Compound, Symmetry, System, Functional, Remark, Top optical phonon [cm⁻¹]
NiZrF6, Fm-3m, -1.5% biaxial strain in the (001) plane, PBEsol, without LO-TO splitting, 688